Calculated properties

Li4UO5 in No. 87, niobium-for-uranium substitution
functional: DD-RSH-CAM
remark: further charges may be stable
(−/+) level relative to the valence band maximum: 2.08 eV
(−/+) level's depth below the conduction band minimum: 3.73 eV